Simulation summary

Q: What does r2SCAN give for a single F-for-O substitution in a low-density model of amorphous InGaZnO4 at 5.53 g/cm³ (at an O site originally bonded to Zn at 1.84 Å, Zn at 1.87 Å, In at 2.11 Å) (remark: a learned potential made the glass; not checked against measurements; one site in one model; may include the glass's own relaxation; the ion has left its site, so it's more like an interstitial near a neutral vacancy; includes a lasting rearrangement of the glass)?
A: The (-1/+1) charge transition level below the CBM is -0.80 eV.

Task: estimate the CCSD(T)//PBE0-D3(BJ) result for the gas-phase reaction GaCl2(NiPr2) → GaHCl2 + iPrN=CMe2 (remark: not checked against measurements).
Answer: enthalpy of activation at 298 K (one step) 148.4 kJ/mol

Q: What does r2SCAN-D4//ωB97X-D3(BJ) give for the electron-induced ion-pair dissociation of gaseous InCl2(OH2) into H2O⁺ and InCl2⁻ (remark: not checked against measurements)?
A: The 0 K thermochemical threshold energy is 9.82 eV.

Task: estimate the rev-vdW-DF2 result for Ta(CH3)2(NH2)Cl2(ads) on nitrogen-terminated ε-TaN(10-11) (remark: some starts fell apart, so it may be short-lived).
Answer: shortest interfacial Ta–N bond, adsorbate Ta to surface N 2.22 angstrom, shortest adsorbate-surface Ta-Ta bond length 2.93 angstrom, shortest interfacial C–Ta bond, adsorbate C to surface Ta 2.37 angstrom, shortest interfacial H–Ta bond, adsorbate H to surface Ta 2.11 angstrom, shortest interfacial Cl–Ta bond, adsorbate Cl to surface Ta 2.42 angstrom and shortest interfacial N–Ta bond, adsorbate N to surface Ta 2.16 angstrom

Task: estimate the r2SCAN+rVV10 result for a 2-atom Co cluster on bare Ge(100), with buckled dimers (p(2×2)) (lowest form found, including any reaction with the surface) (remark: this method missed its lab check; an atom lies within the surface; it reacts with the surface, and a lower structure may well be missing).
Answer: energy gain per atom on clustering of isolated adatoms (positive if clustering is favourable) 0.57 eV and binding energy per atom relative to free atoms (positive = bound) 3.97 eV

Task: estimate the rev-vdW-DF2 result for Mo in place of one Ti atom 0.2 Å below the TiN(100) surface (remark: this method missed its lab check on pure metals; run without spin, though it may be magnetic).
Answer: substitutional formation energy E_form (Mo supplied by solid molybdenum, Ti removed to solid titanium) 2.96 eV and segregation energy relative to the equivalent site 4.2 Å below the surface (negative if this site is favored) -0.19 eV

Q: What does ωB97M-V/SMD//B3LYP-D4 with no outer waters give for [Sc(OH)(H2O)5]2+ in water (octahedral, singlet)?
A: The HOMO energy is -11.466 eV, the E_LUMO (possibly a diffuse state) is 0.328 eV, the solvation energy ΔE_solv in implicit solvent is -924.5 kJ/mol and the electric dipole moment μ (centre-of-mass origin) is 8.28 D.

Q: What does rev-vdW-DF2 give for Al-doped Cu(111)/bilayer graphene coincidence interface (one solute atom per 0.66 nm², matched at 12:13 surface cells, rotated by 16.1°, graphene strained by -1.5% and -1.5%) (remark: not checked against measurements; an idealized interface, with no sites tried inside the graphene)?
A: The energy change on moving the solute from a substitutional site in bulk Cu to the most stable segregation site is -0.08 eV.

Task: estimate the HSE06 on r2SCAN geometries result for an In atom (bonded to 6 O at 2.14 to 2.21 Å) in amorphous In-Zn oxide (In:Zn = 2:1) (defect-free, quenched sample 1) (remark: such values missed their lab check, which had only other elements; a learned potential made the glass).
Answer: C_Q (e²qQ/h) of ¹¹⁵In -87 MHz

Q: What does r2SCAN+rVV10 on rescaled rev-vdW-DF2 geometries give for Pd in place of one Ru atom 4.2 Å below the Ru(0001) surface (remark: the same calculation in rev-vdW-DF2 missed its lab check on pure metals)?
A: The substitutional formation energy E_form (Pd supplied by solid palladium, Ru removed to solid ruthenium) is 0.47 eV.

Task: estimate the r2SCAN ΔSCF on HSE06 geometries result for an O atom (bonded to 2 Si at 1.63 to 1.64 Å with an angle of 132°; 2.5 Å from the defect's centre; 2.8 Å into the amorphous SiO2 from the interface) at an O vacancy (charge 0; 2.7 Å into the amorphous SiO2 from the interface) in a stack of SiO2 on Si(001) (model 3) (remark: atoms' shifts narrowly missed their lab check; one small model of the interface).
Answer: change in the same atom's O 1s binding energy on introducing the defect -0.32 eV

Q: What does HSE06//r2SCAN+rVV10 give for a rearranged form of fluorinated β-Ga2O3(010), with terminal F and bridging F, after replacing 1.5 O per nm² by 2 F each (1.37 nm² cell)?
A: The vacuum level shift relative to the unmodified surface, referenced to the electrostatic potential deep in the slab is -0.26 eV.

Q: What does r2SCAN give for In-doped rocksalt AlN with 33.3% of the cation sites substituted (stress-free, one quasi-random Al32In16N48 cell) (remark: the same calculation in r2SCAN+rVV10 missed its lab check)?
A: The total energy difference with respect to the wurtzite phase is 576.3 meV per formula unit.

Q: What does r2SCAN on HSE06 geometries give for the C_O defect in α-Al2O3 (charge +3, spin 1/2, about C1 symmetry, nucleus: O with 4 Al at 1.85 to 2.00 Å, 2.51 Å from the atom with the most spin) (remark: in a test radical the isotropic part was over 25% off the all-electron value)?
A: The isotropic part of the ¹⁷O hyperfine tensor is -19.7 MHz and the anisotropic part b of the ¹⁷O hyperfine interaction (A∥ = a_iso + 2b) is -7.03 MHz.

Task: estimate the ωB97M-V/SMD//B3LYP-D4 with 12 explicit outer waters result for aqueous [Ge(C3H2O4)2(H2O)2] (octahedral, singlet, ligand bound by 4 carboxyl O; ligand, in any protonation state: malonate).
Answer: intrinsic atomic orbital charge summed over the explicit outer waters 0.19 e

Task: estimate the r2SCAN+rVV10//rev-vdW-DF2 result for adsorbed SiH4 on Mo(111) (remark: the same calculation in rev-vdW-DF2 missed its lab check; some starts fell apart, so it may be short-lived).
Answer: chemisorption or physisorption energy (negative if bound) -1.58 eV